LaSnBi (space group Cmcm) / r2SCAN+rVV10 / density: 8.31 g/cm³ / energy above competing phases: 5 meV/atom / cohesive energy: 4.28 eV/atom / states at Fermi level: 0.34 per eV per atom
CsAg3S2 (space group C2/m) / DFT-r2SCAN / density: 5.89 g/cm³ / energy above competing phases: 21 meV/atom / cohesive energy: 3.04 eV/atom
Tl₃NdS₃ (space group P2₁/m) / r2SCAN+rVV10 / density: 6.77 g/cm³ / energy above competing phases: 1 meV/atom
La₃AsS₆ (space group Cmc2₁), neutral S monovacancy / DFT-r2SCAN / change of the net moment by a vacancy: 0.00 μB
Cd₂Ge₂AsP₃ (space group C2), Ni interstitial / r2SCAN, against HSE06's band edges / defect's donor level, below the conduction-band bottom: 1.06 eV / defect's deepest level, from the nearer band edge: 0.29 eV
SrZrSi2O7 (space group P21/c) / DFT-HSE06 / computed least direct gap: 6.77 eV
Ta₄GaSi (101) (space group P4/mcc) / DFT-r2SCAN / work function: 4.0 eV
La₁₂Bi₃NbO₂₈ (space group C2/m) / r2SCANh / computed band gap with spin-orbit coupling: 3.01 eV / density: 6.82 g/cm³ / energy above competing phases: 3 meV/atom
Co3Ir5 (space group C2/c), dilute Mg solute / DFT-r2SCAN / heat of solution of Mg: -0.42 eV / heat of solution of Mg at saturation: 0.82 eV / change of volume by one atom of Mg: 0.6 Å³
InSbO4 (space group Cmmm) / DFT-r2SCAN / shear modulus: 84 GPa / Young's modulus: 219 GPa
LiMnTiO₄ (space group P4₃22) / r2SCAN+U / largest atomic moment: 3.33 μB / magnetisation: 0.00 T / lead of parallel spins over the best other order: -14 meV per magnetic atom
PtSeS (space group P3m1) / DFT-HSE06 / computed band gap: 0.7 eV
ε-FeSi-type nickel monosilicide (210), no spin / DFT-r2SCAN / surface energy: 1.0 J/m²
Cd2Zn2TeSe3 (space group C2) / G0W0 from r2SCAN (with r2SCAN's spin-orbit coupling added) / computed least direct gap by G0W0 with spin-orbit coupling: 1.84 eV / computed excess of the least direct gap over the band gap by G0W0 with spin-orbit coupling: 0.00 eV
Y₂VO₅ (space group C2/c) / r2SCAN+U / shear modulus: 50 GPa / Young's modulus: 127 GPa
Cu3AlSe4 (space group I-42m) / DFT-r2SCAN / net moment: 0.0 μB per atom
MnNi5 (space group C2/m) / DFT-r2SCAN / density: 8.76 g/cm³ / energy above competing phases: 45 meV/atom / cohesive energy: 4.51 eV/atom / states at Fermi level: 0.79 per eV per atom
Ta₂MoS₆ (space group P6₃/m) / r2SCAN+rVV10 / computed band gap: 0.0 eV
LiAg14In (space group Amm2) / DFT-r2SCAN / volume: 17 Å³ per atom
layered monoclinic germanium diselenide, Ni interstitial / the study of a defect in HSE06 (with r2SCAN+rVV10's lattice and size correction) / defect's donor level by HSE06, below the conduction-band bottom: 0.61 eV / defect's deepest level by HSE06, from the nearer band edge: 0.61 eV
La₃CoSn₇ (space group Amm2) / r2SCAN+rVV10 / volume: 26 Å³ per atom
CdZnGe₂P₄ (space group I4̄) / DD-RSH-CAM with spin-orbit coupling / computed excess of the least direct gap over the band gap by DD-RSH-CAM: 0.05 eV
LaZn2PN4 (space group I-42m) / DFT-HSE06 / volume: 12 Å³ per atom
BaCuSi (space group P2₁3) / DFT-r2SCAN / bulk modulus: 55 GPa
YTaN₂ (space group Pnma) / r2SCAN, for its lowest face / surface energy: 1.69 J/m² / work function: 3.58 eV
CaC12 (space group P6/mmm) / r2SCAN+rVV10 / bulk modulus: 153 GPa
LaCu (space group Cmcm), no spin / DFT-r2SCAN / density: 6.77 g/cm³ / cohesive energy: 4.06 eV/atom / states at Fermi level: 0.757 per eV per atom
Sc₃MgAg₄ (001) (space group P4/mmm) / the study of adsorption in HSE06 (starting from r2SCAN's structures) / adsorption energy of O by HSE06: -1.351 eV
Sr2Ge2Bi (space group Cmmm) / DFT-r2SCAN / bulk modulus: 44 GPa
In2SnO5 (space group Cmcm) / the study of doping limits (r2SCAN, against HSE06's band edges) / n-type doping limit below the conduction-band bottom: -0.91 eV / p-type doping limit above the valence-band top: 2.10 eV
η-TiNi₃ (space group P6₃/mmc) / DFT-r2SCAN / shear modulus: 108 GPa / Young's modulus: 277 GPa
Mg2Al2S5 (space group P-3m1) / DFT-HSE06 / computed least direct gap: 3.22 eV